Calculated properties

| crystal | symmetry | case | method | remark | defect formation energy [eV] |
|---|---|---|---|---|---|
| Hf3ZrC2N2 | I4/mmm, #139 | neutral Hf vacancy (next to 2 C and 4 N), 32-atom cell, from the pure elements | DFT-PBEsol | - | 5.3 |
| Al3InP2Sb2 | P1, #1 | neutral P antisite on the Sb site (next to 4 Al), 32-atom cell, from the pure elements | r2SCAN+D3(BJ) | doubtful: it includes the strain energy of another functional's geometry | -0.4 |
| trigonal Te | P3121 | neutral O interstitial, 27-atom cell, from the pure elements | PBE+D4 | doubtful: it includes the strain energy of another functional's geometry | -0.3 |
| Y3Hf3CoHg2 | Amm2 | neutral Y-on-Hf antisite (next to 2 Co), 27-atom cell, from the pure elements | DFT-r2SCAN | doubtful: it includes the strain energy of another functional's geometry | 0.2 |
| Si2CGe | P-4m2 | neutral F interstitial, 32-atom cell, from the pure elements | PET-MAD-S 1.6 (machine-learned potential) | - | -1.8 |
| Lu3GaO6 | R-3, #148 | neutral Ga vacancy (site 2 of 2), 40-atom cell, from the pure elements | revPBE+D3(BJ) | doubtful: it includes the strain energy of another functional's geometry | 9.0 |
| In2GaSb3 | P3m1 | neutral In vacancy (site 2 of 2), 24-atom cell, from the pure elements | PET-OMat-S (machine-learned potential) | - | 2.1 |
| MgNi4S8 | R-3m, #166 | neutral S vacancy (3-fold site), 26-atom cell, from the pure elements | DFT-PBE | - | 0.3 |
| Ta2W2S7Se | P3m1, #156 | neutral Se antisite on the S site (site 7 of 7), 36-atom cell, from the pure elements | optB88-vdW | doubtful: it includes the strain energy of another functional's geometry | 0.9 |
| Si5C2Ge3 | Cm | neutral Ge vacancy (site 2 of 3), 30-atom cell, from the pure elements | optB88-vdW | doubtful: it includes the strain energy of another functional's geometry | 1.2 |
| Al2PAs | R3m | neutral P-on-Al antisite (next to 3 As and 1 P), 64-atom cell, from the pure elements | PBEsol+D3(BJ) | - | 2.7 |
| Ge5Si2 | P-1, #2 | neutral Ge antisite on the Si site (next to 4 Ge), 28-atom cell, Ge-rich | DFT-PBEsol | - | 0.0 |
| Pb2AlNbO6 | P4/mmm, #123 | neutral Pb vacancy, 30-atom cell, from the pure elements | DFT-PBEsol | - | 4.2 |
| GeSi2N4 | R3m | neutral N vacancy (site 1 of 4), 28-atom cell, from the pure elements | DFT (LDA) | - | 3.7 |
| orthorhombic RuB2 | - | neutral Ru vacancy, 24-atom cell, B-rich | MACE-MPA-0 (machine-learned potential) | - | 2.9 |
| Na2NBr | P-6m2, #187 | neutral Na vacancy (next to 3 Br, 3 N and 3 Na), 32-atom cell, from the pure elements | DFT-PBEsol | - | 0.2 |
| Hf3TiC4 | R-3m, #166 | neutral Hf vacancy (site 1 of 2), 32-atom cell, from the pure elements | DFT-PBE | doubtful: it includes the strain energy of another functional's geometry | 9.6 |
| WMoSeTe3 | P3m1, #156 | neutral Mo vacancy, 24-atom cell, from the pure elements | MACE-MPA-0 (machine-learned potential) | doubtful: it includes the strain energy of another functional's geometry | 2.7 |
| GeSiO4 | Cmmm, #65 | neutral O vacancy (next to 1 Ge and 2 Si), under +1.6% of biaxial strain in the (001) plane ({001} on the underlying tetragonal axes), 24-atom cell, from the pure elements | DFT-PBE | - | 4.3 |
| Li2AgSn | F-43m | neutral Li vacancy (next to 4 Ag and 4 Li), 32-atom cell, from the pure elements | PET-OMat-S (machine-learned potential) | - | 1.1 |
| SrHfNi2Sb2 | R3m, #160 | neutral Sr vacancy, 24-atom cell, from the pure elements | DFT-PBE | doubtful: it includes the strain energy of another functional's geometry | 2.0 |
| Ti4GaAlC2 | P-6m2 | neutral Ga vacancy, 32-atom cell, from the pure elements | DFT-PBEsol | - | 2.9 |
| h-WO3 | P6/mmm, #191 | neutral W vacancy, 24-atom cell, W-rich | DFT-PBE | - | 16.1 |
| NbMoCr2Al2C2 | P3m1, #156 | neutral C vacancy (next to 3 Cr and 3 Mo), 32-atom cell, from the pure elements | DFT (LDA) | - | 1.0 |
| InSbSeTe2 | R3m | neutral Sb vacancy, 35-atom cell, from the pure elements | DFT (LDA) | doubtful: it includes the strain energy of another functional's geometry | 1.9 |
| SnCSi6 | P-42m, #111 | neutral C vacancy, 32-atom cell, from the pure elements | DFT-r2SCAN | doubtful: it includes the strain energy of another functional's geometry | 0.9 |
| Mg2ZnO3 | P-3m1 | neutral Zn vacancy, 24-atom cell, from the pure elements | PET-OMat-S (machine-learned potential) | - | 5.0 |
| ScAl3C3 | P63/mmc, #194 | neutral H interstitial, 56-atom cell, from the pure elements | DFT-r2SCAN | - | 0.7 |
| CrF3 | R-3c | neutral Cr interstitial, 32-atom cell, F-rich | DFT (LDA) | doubtful: it includes the strain energy of another functional's geometry | 14.1 |
| orthorhombic PtSi | Pnma | neutral Pt vacancy, under -2% of biaxial strain in the (001) plane, 32-atom cell, Pt-rich | DFT-PBEsol | - | 1.4 |
| vacancy-ordered double perovskite Rb2TeBr6 | - | neutral Br vacancy, 36-atom cell, from the pure elements | DFT-PBE | - | 1.5 |
| Co3NiFe8 | Pm-3m | neutral Ni-on-Co antisite, 24-atom cell, from the pure elements | PET-OMat-S (machine-learned potential) | - | -0.1 |